Computed values

| Compound | Space group | Theory | Remark | Result |
|---|---|---|---|---|
| Rb4NaGeO3N2H3 | P-1, No. 2 | G0W0 with the Bethe-Salpeter equation (from r²SCAN) | - | calculated G0W0+BSE optical gap 3.19 eV; lowest direct exciton energy (G0W0+BSE) 3.21 eV; calculated binding energy of the exciton associated with the optical gap 0.78 eV |
| Li4OCl2 | I4/mmm, No. 139 | G0W0 with the Bethe-Salpeter equation (from r²SCAN) | estimated for the indirect exciton, with the direct one at 7.70 eV | calculated G0W0+BSE optical gap 7.25 eV |
| MgBO2F | Cmc2_1, No. 36 | G0W0 with the Bethe-Salpeter equation (from r²SCAN) | - | calculated G0W0+BSE optical gap 7.22 eV; lowest direct exciton energy (G0W0+BSE) 7.23 eV; calculated binding energy of the exciton associated with the optical gap 1.46 eV |
| BaSi2As2 | P4_2mc, No. 105 | G0W0 with the Wannier-Mott model (from r²SCAN) | estimated for the indirect exciton, with the direct one at 1.12 eV, and with the binding by the Wannier-Mott model | calculated G0W0+BSE optical gap 1.00 eV |